Simulation summary

| Compound | Symmetry | Functional | Remark | Result |
|---|---|---|---|---|
| monoclinic In4O8Si | C2/m, No. 12 | PBEsol | - | calculated band gap Eg 1.16 eV |
| trigonal HfN3NbTi | P3m1, No. 156 | HSE06 | doubtful: it includes the strain energy of another functional's geometry | formation energy from the elements -1.54 eV per atom |
| trigonal S3Se2Sn3Te | P3m1, No. 156 | LDA | - | calculated band gap Eg 0.00 eV |
| tetragonal AlCoCu | I4mm, No. 107 | PET-OMat-S (machine-learned potential) | - | volume per atom 11.9 A^3/atom |